{"formula": "unfunctionalized MgO(100)", "case": "ordered monolayer of the alcohol C8H18O (R-OH → RO* + H*, R = octyl, H* on a surface anion), 3.79 × 10¹⁴ molecules/cm², 1 per cell", "xc": "optB88-vdW on rev-vdW-DF2 geometries", "remark": "this kind of calculation missed its lab check; such changes were mostly too negative; protons moved, so the layer isn't quite the equation's product", "ΔWF upon coating (vacuum-level offset, band bending not included) [eV]": -0.50}
{"formula": "bare monoclinic HfO2(001)", "case": "ordered monolayer of the carboxylic acid C7HF5O2 (R-COOH → RCOO* + H*, R = pentafluorophenyl, H* on a surface anion), 3.79 molecules per nm², 2 per cell", "xc": "rev-vdW-DF2", "remark": "this kind of calculation missed its lab check; such changes were mostly too negative; the surface may rebuild to a lower form; includes a rearrangement of the surface", "ΔWF upon coating (vacuum-level offset, band bending not included) [eV]": -0.85}
{"formula": "unmodified rhodium (111)", "case": "ordered monolayer of the sulfonic acid C8H18O3S (R-SO3H → RSO3* + ½ H2, R = octyl), 4.02 × 10¹⁴ molecules/cm², 1 per cell", "xc": "optB88-vdW on rev-vdW-DF2 geometries", "remark": "this kind of calculation missed its lab check; such changes were mostly too negative; noisy by about 0.05 eV", "change in work function after coating (Δφ) [eV]": -2.58}
{"formula": "clean rutile SnO2(110)", "case": "ordered monolayer of the phosphonic acid C6H7O3P (R-PO(OH)2 → RPO3H* + H*, R = phenyl, H* on a surface anion), 3.11 × 10¹⁴ molecules/cm², 2 per cell", "xc": "BEEF-vdW on rev-vdW-DF2 geometries", "remark": "this kind of calculation missed its lab check; sensitive to the slab's thickness; such changes were mostly too negative; a proton has passed between the heads, so the equation gives their average form", "ΔWF upon coating (vacuum-level offset, band bending not included) [eV]": -1.72}
{"formula": "bare rutile TiO2(110)", "case": "ordered monolayer of C6H6O (R-OH → RO* + H*, R = phenyl, H* on a surface anion), 3.49 molecules per nm², 2 per cell", "xc": "rev-vdW-DF2", "remark": "this kind of calculation missed its lab check; sensitive to the slab's thickness; such changes were mostly too negative", "ΔWF upon coating (vacuum-level offset, band bending not included) [eV]": -1.08}
{"formula": "unmodified titanium (0001)", "case": "ordered monolayer of the phosphonic acid C4H11O3P (R-PO(OH)2 → RPO3H* + ½ H2, R = butyl), 4.49 × 10¹⁴ molecules/cm², 1 per cell", "xc": "rev-vdW-DF2", "remark": "this kind of calculation missed its lab check; r2SCAN+rVV10's magnetism here may be an artefact; such changes were mostly too negative; without spin, though the layer may be magnetic", "change in work function after coating (Δφ) [eV]": -2.22}
{"formula": "unfunctionalized GaN(10-10)", "case": "ordered monolayer of the carboxylic acid C12H24O2 (R-COOH → RCOO* + H*, R = undecyl, H* on a surface anion), 3.04 × 10¹⁴ molecules/cm², 1 per cell", "xc": "optB88-vdW on rev-vdW-DF2 geometries", "remark": "this kind of calculation missed its lab check; such changes were mostly too negative", "ΔWF upon coating (vacuum-level offset, band bending not included) [eV]": -1.16}
{"formula": "bare Ag(111)", "case": "ordered monolayer of the alkyne C8H6 (R-C≡CH → RCC* + ½ H2, R = phenyl), 3.97 molecules per nm², 2 per cell", "xc": "r2SCAN+rVV10 on rev-vdW-DF2 geometries", "remark": "this kind of calculation missed its lab check; such changes were mostly too negative", "change in work function after coating (Δφ) [eV]": -1.18}